DFT results

PBEsol + Landauer transport run on Mg at the Σ11 (332)[1-10] symmetric tilt grain boundary in bcc Mo, substituting for Mo, 4.3 solute atoms per nm² (remark: the same calculation in r2SCAN missed its lab check on pure metals' clean boundaries; the solute changed the boundary's structure; may not be converged) finished: additional specific resistance due to the solute = -0.029 fΩ m², ASR (area-specific resistance) = 0.856 fΩ m², average probability of electron reflection = 51.6 %, Landauer G/A = 0.6029 ×10¹⁵ S/m²
LAK + Landauer transport run on P at the Σ5 CSL twist boundary on the (001) plane of fcc Cu, on Cu sites, solute coverage 1.56 atoms/nm² (remark: the same calculation in r2SCAN missed its lab check on pure metals' clean boundaries; the solute changed the boundary's structure; may not be converged) finished: additional specific resistance due to the solute = 0.163 fΩ m², ASR (area-specific resistance) = 0.319 fΩ m², average probability of electron reflection = 26.0 %, Landauer G/A = 0.8165 ×10¹⁵ S/m²